Within r2SCAN+rVV10, a full inhibitor layer of isopropanol (bound by iPrOH + OH* → C3H7O* + H2O) on amorphous HfO2 with 6.7 OH per nm² (1.19 nm² cell, 5.0 molecules per nm²) (remark: this method missed its lab check on layers' densities and losses; one patch of a glass that a learned potential made; the full layer is unfavourable at 200 °C and 100 Pa) is found to have a mean ΔE_r per molecule of -0.04 eV and an energy change on re-adsorption of the most loosely bound inhibitor molecule of 0.24 eV.
Within rev-vdW-DF2//r2SCAN+rVV10, a full inhibitor layer of pentanenitrile (bound by BuCN → C5H8N* + ½ H2) on bare TiN(100) slab (inhibitor coverage 2.8 nm⁻² (molecules), 1.78 nm² cell) (remark: r2SCAN+rVV10 missed its lab check on layers' densities and losses) is found to have a mean ΔE_r per molecule of -1.01 eV and an energy change on re-adsorption of the most loosely bound inhibitor molecule of -1.03 eV.